First-principles data

formula; case; functional; remark; mean adsorption energy per O atom (O taken from gaseous H2O minus H2, negative if exothermic) [eV]
Al/Ru-terminated RuAl(110) surface covered by a layer of O atoms; O coverage of 5.3 atoms/nm²; r2SCAN+rVV10 on rescaled rev-vdW-DF2 geometries; "the same calculation in rev-vdW-DF2 missed its lab check on pure metals; the slab may have a lower magnetic state"; -0.88
layer of atomic O on the Ru(10-11) surface; O coverage of 15.1 atoms/nm²; rev-vdW-DF2; this method missed its lab check on pure metals; 0.27